Formula & Symmetry & Functional & Formation energy from the elements [eV atom⁻¹] \\
\hline
Y$_{12}$Fe$_{5}$C$_{15}$ & P$\bar{6}$2m & r2SCAN & -0.40 \\